Computed values

OsTlOCl4 in C2/m was studied in rVV10, where its frequency of the lowest Γ-point optical mode (negative values denote imaginary frequencies) equals 40.28 cm⁻¹. Ir1 Ta4(100) in I4/m (film thickness 10.7 Å) was studied in PET-OMAD-S (machine-learned potential), where its surface formation energy equals 2.74 J/m².